La2Zn5Ga3 (P-4m2) by DFT-LDA (remark: doubtful) -> density of states within about 0.2 eV of the Fermi level 0.366 states/eV per atom
TaV$_2$Ge$_2$ (P4/mbm, tetragonal), +2% axial strain in the [100] direction by GGA-PBEsol -> density of states within about 0.2 eV of the Fermi level 0.792 states/eV per atom, energy relative to the unstrained cell -0.511 meV/atom, uniaxial stress, positive in tension 1.752 GPa